At the r²SCAN with HSE06 band edges level, F on O's site in Bi7Ta3O18 [P1] (site 1a at 0.32 0.47 0.93, in the growth that favours it most) shows a formation energy with Fermi level at valence band top (charge +1) of -1.95 eV, a formation energy with Fermi level at valence band top (charge 0) of 1.15 eV and a formation energy with Fermi level at valence band top (charge -1) of 4.31 eV.

According to r²SCAN+rVV10 with HSE06 band edges, the F_Te defect in BiGeTe3 [P-31m, #162] (in the growth that favours it most) has a formation energy with Fermi level at valence band top (charge +1) of 0.77 eV and a formation energy with Fermi level at valence band top (charge -1) of 1.31 eV.

At the r²SCAN with HSE06 band edges level, the S_i defect in orthorhombic AgGaS2 (in the growth that favours it most) shows a formation energy with Fermi level at valence band top (charge +2) of 0.76 eV, a formation energy with Fermi level at valence band top (charge +1) of 0.84 eV, a formation energy with Fermi level at valence band top (charge 0) of 1.51 eV, a formation energy with Fermi level at valence band top (charge -1) of 4.28 eV and a formation energy with Fermi level at valence band top (charge -2) of 5.88 eV.

According to r²SCAN with HSE06 band edges, the V_Sb defect in bytízite (Cu3SbSe3) (in the growth that favours it most) has a formation energy with Fermi level at valence band top (charge +1) of 1.75 eV and a formation energy with Fermi level at valence band top (charge -3) of 3.25 eV.

At the r²SCAN with HSE06 band edges level, the C_N defect in Mg3N2 [Ia-3, #206] (site 8a at 0 0 0, in the growth that favours it most) shows a formation energy with Fermi level at valence band top (charge +3) of 0.87 eV, a formation energy with Fermi level at valence band top (charge +2) of 0.62 eV, a formation energy with Fermi level at valence band top (charge +1) of 0.88 eV, a formation energy with Fermi level at valence band top (charge 0) of 1.88 eV and a formation energy with Fermi level at valence band top (charge -1) of 3.66 eV.

According to r²SCAN+rVV10 with HSE06 band edges, vanadium replacing germanium in cristobalite-like GeSe2 [I-42d, #122] (in the growth that favours it most) has a formation energy with Fermi level at valence band top (charge +1) of 0.47 eV, a formation energy with Fermi level at valence band top (charge 0) of 0.87 eV, a formation energy with Fermi level at valence band top (charge -1) of 2.19 eV, a formation energy with Fermi level at valence band top (charge -2) of 4.52 eV and a formation energy with Fermi level at valence band top (charge -3) of 7.02 eV.

According to r²SCAN+rVV10 with HSE06 band edges, the F_Se defect in BiSiSe3 [R-3, #148] (in the growth that favours it most) (remark: further charges may be stable) has a formation energy with Fermi level at valence band top (charge +1) of 0.55 eV and a formation energy with Fermi level at valence band top (charge -1) of 1.65 eV.

At the r²SCAN+rVV10 with HSE06 band edges level, Sb on Se's site in CdGaSbSe [R3m] (in the growth that favours it most) shows a formation energy with Fermi level at valence band top (charge 0) of 0.86 eV and a formation energy with Fermi level at valence band top (charge -1) of 0.89 eV.

According to r²SCAN with HSE06 band edges, Li on Sr's site in SrSiN2 [P21/c] (in the growth that favours it most) (remark: further charges may be stable) has a formation energy with Fermi level at valence band top (charge 0) of 2.47 eV and a formation energy with Fermi level at valence band top (charge -1) of 2.97 eV.

According to r²SCAN with HSE06 band edges, the V_Al defect in CaAl4S7 [Pmn21, #31] (site 4b at 0.25 0.84 0.73, in the growth that favours it most) has a formation energy with Fermi level at valence band top (charge -3) of 9.21 eV.

According to r²SCAN+rVV10 with HSE06 band edges, the Se_i defect in As2SeS2 [P21/c, #14] (in the growth that favours it most) (remark: further charges may be stable) has a formation energy with Fermi level at valence band top (charge +2) of 0.33 eV, a formation energy with Fermi level at valence band top (charge 0) of 0.89 eV and a formation energy with Fermi level at valence band top (charge -2) of 4.69 eV.

At the r²SCAN with HSE06 band edges level, S vacancy in Y2ZnS4 [Pnma] (site 8d at 0.17 0.52 0.25, in the growth that favours it most) (remark: further charges may be stable) shows a formation energy with Fermi level at valence band top (charge +2) of -1.89 eV, a formation energy with Fermi level at valence band top (charge +1) of 0.23 eV and a formation energy with Fermi level at valence band top (charge 0) of 2.13 eV.